First-principles data

Within r2SCAN meta-GGA, Zn2RbSbH2 in Cmcm is found to have a ΔHf of -0.22 eV per atom.
Within r2SCAN meta-GGA, EuPdPt in Imma is found to have a width of the photon-energy range with hyperbolic dispersion of 0.00 eV and a mean imaginary dielectric constant ε₂ due to interband transitions at wavelengths of 800 to 2500 nm of 32.
ErCe2K3S6 in C2/m was studied in r2SCAN+rVV10, where its electron density-of-states effective mass equals 1.5 m0, its effective conduction band density of states (300 K) equals 4.8e+19 per cm³, its ΔE to next CB (same spin) equals 0.05 eV, its E_CBM(opposite spin) − E_CBM equals 0.12 eV, its mh* (DOS) equals 14 m0 and its valence band effective density of states Nv at 300 K equals 1.3e+21 per cm³.
PuScLiCl6 in P-31c was studied in r2SCAN+U, where its magnitude of the spin contribution to the scandium magnetic moment in the presence of SOC equals 0.19 μB, its magnitude of the spin contribution to the plutonium magnetic moment in the presence of SOC equals 5.20 μB and its net μ_spin (SOC) equals 5.86 μB per formula unit.
Within r2SCAN meta-GGA, W2Ca2SrBa3O12 in P1 is found to have a Bader partial charge averaged over Ba sites of 1.60 e, a Bader partial charge averaged over Sr sites of 1.65 e, a Bader partial charge averaged over Ca sites of 1.57 e, a Bader partial charge averaged over W sites of 3.13 e and a Bader partial charge averaged over O sites of -1.32 e.
Within r2SCAN meta-GGA, alpha-CdTeO3 is found to have a 4d-projected electron count per Cd site in the occupied bands of 9.9, a Cd 4d-band center vs. VBM (occupied states) of -6.48 eV, a 5s-projected electron count per Te site in the occupied bands of 1.3, a Te 5s-band center vs. VBM (occupied states) of -8.13 eV, a 5p-projected electron count per Te site in the occupied bands of 1.9 and a Te 5p-band center vs. VBM (occupied states) of -4.04 eV.
monoclinic ReTlO4 was studied in r2SCAN meta-GGA, where its Bader partial charge averaged over Tl sites equals 0.90 e, its Bader partial charge averaged over Re sites equals 2.92 e and its Bader partial charge averaged over O sites equals -0.95 e.
Within r2SCAN+rVV10, HoPr2Rb3Te6 in C2/m (remark: 4f levels left out) is found to have a calculated Eg^dir of 2.08 eV.